Computed values

Within WC, Al3Ru2Ta [P4mm, No. 99] is found to have a density of states within about 0.2 eV of the Fermi energy of 0.359 states/eV per atom.
PdAu [R-3m] was studied in OFR2, where its density of states within about 0.2 eV of the Fermi energy equals 0.681 states/eV per atom and its average Fermi velocity equals 4.868 10⁵ m/s.
Ni2Pt7 [P-31m, No. 162] (at 2.5 gigapascals) was studied in r2SCAN, where its density of states within about 0.2 eV of the Fermi energy equals 0.873 states/eV per atom, its spin polarization P close to the Fermi level equals -27.96 % and its largest local magnetic moment (spin contribution) equals 1.216 Bohr magnetons.
BiCuO4 [Cmmm, No. 65] (+0.5% (001) biaxial strain) was studied in HSE06, where its density of states within about 0.2 eV of the Fermi energy equals 0.219 states/eV per atom, its strain-induced change in total energy equals 0.483 meV/atom and its ⟨σ∥⟩ (tension positive) equals 1.302 GPa.
Within AM05, AlCa2Rh3 [R-3m, No. 166] is found to have a density of states within about 0.2 eV of the Fermi energy of 0.518 states/eV per atom.
Within LDA, Al5Rh4Ru [P4/m, No. 83] is found to have a density of states within about 0.2 eV of the Fermi energy of 0.163 states/eV per atom.
Within BEEF-vdW, Ag3LaSi [I4mm, No. 107] is found to have a density of states within about 0.2 eV of the Fermi energy of 0.644 states/eV per atom.
Ge2Si4WZr2 [C222, No. 21] (keeping the Ta2WGe2Si4 lattice) was studied in HSE06, where its density of states within about 0.2 eV of the Fermi energy equals 0.185 states/eV per atom.
Within MS-PBEl, Ru4NiPdAl4 [Amm2] is found to have a density of states within about 0.2 eV of the Fermi energy of 1.017 states/eV per atom.
CoGaMg [I4mm, No. 107] was studied in rMGGAC, where its density of states within about 0.2 eV of the Fermi energy equals 0.550 states/eV per atom, its average Fermi velocity equals 3.796 10⁵ m/s, its spin polarization P close to the Fermi level equals -37.97 % and its largest local magnetic moment (spin contribution) equals 1.257 Bohr magnetons.
Within WC, AlCrNiTi [F-43m, No. 216] (-1.2% [001] uniaxial strain) is found to have a density of states within about 0.2 eV of the Fermi energy of 1.730 states/eV per atom, an average Fermi velocity of 1.281 10⁵ m/s, a spin polarization P close to the Fermi level of -64.82 % and a largest local magnetic moment (spin contribution) of 1.373 Bohr magnetons.
Within PBEsol, HfMn4Zr [F-43m, No. 216] (-0.5% [110] uniaxial strain) is found to have a density of states within about 0.2 eV of the Fermi energy of 1.075 states/eV per atom, a spin polarization P close to the Fermi level of 36.65 %, a largest local magnetic moment (spin contribution) of 0.818 Bohr magnetons, a strain-induced change in total energy of 0.176 meV/atom and a σ (uniaxial, tension positive) of -0.770 GPa.
Within PBEsol, stannite-type CoCu2S4Si (remark: not the ground state) is found to have a density of states within about 0.2 eV of the Fermi energy of 0.429 states/eV per atom, a spin polarization P close to the Fermi level of -53.75 % and a largest local magnetic moment (spin contribution) of 1.963 Bohr magnetons.
AgMg2Zr2 [I4/mmm, No. 139] was studied in r2SCAN, where its density of states within about 0.2 eV of the Fermi energy equals 0.584 states/eV per atom.
Au4HfMg2Zr [P4/mmm, No. 123] was studied in SCAN+rVV10, where its density of states within about 0.2 eV of the Fermi energy equals 0.463 states/eV per atom.
Within HSE06, Ag4ScY [C2/m, No. 12] is found to have a density of states within about 0.2 eV of the Fermi energy of 0.331 states/eV per atom.
CrB-type BV (-2.4% [010] uniaxial strain) was studied in WC, where its density of states within about 0.2 eV of the Fermi energy equals 0.291 states/eV per atom, its average Fermi velocity equals 3.905 10⁵ m/s, its strain-induced change in total energy equals 10.81 meV/atom and its σ (uniaxial, tension positive) equals -16.71 GPa.
Within PBEsol, SrAuZn2Ga [Imm2] is found to have a density of states within about 0.2 eV of the Fermi energy of 0.487 states/eV per atom, a Hill shear modulus of 22.47 GPa, a VRH-averaged elastic modulus E of 60.62 GPa, an intraband plasma frequency ωp (isotropic average) of 5.558 eV, a directionally averaged resistivity–mean free path product of 12.23 10⁻¹⁶ Ω m² and a Poisson's ratio (Voigt–Reuss–Hill average) of 0.349.
A15 AuTa3 (+1% (001) biaxial strain) was studied in r2SCAN, where its density of states within about 0.2 eV of the Fermi energy equals 1.382 states/eV per atom, its strain-induced change in total energy equals 4.771 meV/atom and its ⟨σ∥⟩ (tension positive) equals 4.391 GPa.
CMo2Si [Pmn2_1, No. 31] was studied in r2SCAN+SOC, where its density of states within about 0.2 eV of the Fermi energy equals 0.543 states/eV per atom.
Within PBEsol, AgAs [P-3m1, No. 164] is found to have a density of states within about 0.2 eV of the Fermi energy of 0.406 states/eV per atom, an average Fermi velocity of 7.230 10⁵ m/s, an intraband plasma frequency ωp (isotropic average) of 5.593 eV, a ħω_p,ab of 5.570 eV, a bare c-axis plasma frequency ωp,c of 5.639 eV and a directionally averaged resistivity–mean free path product of 12.80 10⁻¹⁶ Ω m².
Within r2SCAN+SOC, Zr2GaP [R-3m] is found to have a density of states within about 0.2 eV of the Fermi energy of 0.232 states/eV per atom and an average Fermi velocity of 3.693 10⁵ m/s.
Within r2SCAN, TeZr2 [P6_3/mmc, No. 194] is found to have a density of states within about 0.2 eV of the Fermi energy of 0.439 states/eV per atom.
Hf2TiZrN4 [P2/m] was studied in HSE03, where its density of states within about 0.2 eV of the Fermi energy equals 0.336 states/eV per atom.